When the reaction Ti(CH3CH(CH3)O)4* + H* → Ti(CH3CH(CH3)O)3* + CH3CH(CH3)OH* on Si-terminated C54-TiSi2(111) is calculated with RPBE//rev-vdW-DF2 (remark: this method puts whole depositions too far uphill), the reaction energy with each species adsorbed separately is 0.10 eV.
We ran LAK on r2SCAN geometries on a Zn atom (bonded to 4 O at 1.87 to 2.10 Å) in amorphous InGaZnO4 of low density (4.75 g/cm³) (defect-free, quenched sample 2) (remark: such values missed their lab check; a learned potential made the glass) and found that its ⁶⁷Zn quadrupole coupling constant (C_Q) is 19.7 MHz.
When H$_{2}$F$_{3}$⁻ attack on a Si(OH)F$_{2}$-OSiH$_{3}$ cluster representing SiO$_{2}$ with Si–O bond rupture in aqueous medium (plus 3 explicit H2O, etchant conc. 1 M, proceeding associatively) is calculated with PBE0-D3(BJ)/SMD//B3LYP-D4 (remark: this method missed its lab check; in ωB97M-V/SMD it lies below a neighboring minimum, so is no barrier from that side), the ΔG(TS4) vs. separated reactants (H transfer, 25 °C) is -11.0 kJ mol⁻¹.
We ran LAK on r2SCAN geometries on an In atom (bonded to 4 O at 2.05 to 2.07 Å) in amorphous In-Ga-Zn oxide (In:Ga:Zn = 2:3:1) (defect-free, quenched sample 2) (remark: such values missed their lab check, which had only other elements; a learned potential made the glass) and found that its indium-115 quadrupolar coupling C_Q is -188 MHz.
When the etch step (*Si)2SiF2 + H2O2(g) → (*Si)SiF2(OH) + *Si(OH) (H2O2 breaking the Si-Si back bond; once the site has reacted with 1 HF) on (2×1)-reconstructed Si(100) carrying one H on every dimer atom (surface unit cell of 1.18 nm²) is calculated with HSE06-D3(BJ)//r2SCAN+rVV10 (remark: not checked against measurements), the reaction energy referenced to the separated reactants is -4.67 eV and the best-site reaction energy, ΔE$_{r}$, with the separated reactants as the zero of energy is -4.90 eV.
When P on O's site in alpha-Al2O3 (space group R-3c) (net spin 0 μB at charge +1 and 1 μB at charge 0) is calculated with r2SCAN (remark: a lower electronic state was found; such energies were too low in their lab check), the vertical emission energy for radiative electron capture at charge state +1 is 1.29 eV, the vertical photoionisation energy for electron release from charge state 0 is 6.11 eV, the vertical emission energy for radiative capture of a hole by the defect in charge state 0 is 1.04 eV and the Franck-Condon photoionization energy for hole release from charge +1 is 5.86 eV.
When the isolated neutral Os–Pb diatomic system (lowest-energy electronic solution found, interaction potential in units of the bare nucleus–nucleus Coulomb energy) is calculated with scalar-relativistic r2SCAN (remark: not checked against measurements; lacks spin-orbit coupling, which matters here), the Coulomb screening factor for atoms 2 Å apart is 3.35e-05, the Coulomb screening factor for atoms 2.2 Å apart is -4.48e-05 and the Coulomb screening factor for atoms 2.4 Å apart is -7.74e-05.
We ran PBEsol ΔSCF on r2SCAN+rVV10 geometries on a surface Rh atom (bonded to 9 Rh, and to Cl of the adsorbate; 0.1 Å above the adsorbate-free surface's top heavy atom; one of 5 alike) beside reacted BCl3 (split into BCl2 (on Rh) and Cl (on Rh)) on clean Rh(111) (areal coverage of 1.01 per square nanometer) (remark: its lab check passed, but had no case like this; other products may be lower) and found that its Rh 3d5/2 core-level binding energy relative to E$_{F}$ (calibrated against one experimental peak) is 306.88 eV and its Rh 3d5/2 relative binding energy (substrate line set to zero) is -0.34 eV.